Simulation summary

| Compound | Symmetry | Method | Real relative permittivity (n² − k²) at 633 nm | Imaginary dielectric function ε2(633 nm) |
|---|---|---|---|---|
| monoclinic Ag2YGeSe4 | Cm, no. 8 | DFT-r2SCAN | 7.9 | 2.4 |